First-principles data

rev-vdW-DF2 run on CFCOH adsorbed on the Rh (211) facet (remark: this method missed its lab check on binding energies) finished: ΔG of adsorption at 200 °C and a pressure of 10 Pa, harmonic adsorbate model = -3.26 eV, ΔG of adsorption at 300 °C and a pressure of 10 Pa, harmonic adsorbate model = -2.97 eV, ΔG of adsorption at 400 °C and a pressure of 10 Pa, harmonic adsorbate model = -2.67 eV
r2SCAN-D4/SMD//B3LYP-D4 run on aqueous cleavage of the Si-O bond of SiF3-OB(OH)3⁻ (a cluster model of borosilicate glass) by water (helped by H3PO4), with 3 extra explicit water molecules and 1 M etchant, via an associative route (remark: this method missed its lab check) finished: ΔG_RC relative to isolated reactants (T = 25 °C) = -11.2 kJ/mol, activation free energy from the separated reactants to the first transition state (Si–O bond formation) at 25 °C = 12.1 kJ/mol, free-energy difference at 25 °C (first intermediate, an adduct, minus separated reactants) = -1.1 kJ/mol, ΔG(separated reactants → TS2) at 25 °C (H transfer) = 6.3 kJ/mol, Gibbs free energy of the second intermediate (adduct) relative to the separated reactants at 25 °C = -10.5 kJ/mol, ΔG(separated reactants → H-transfer TS3) at 25 °C = -5.8 kJ/mol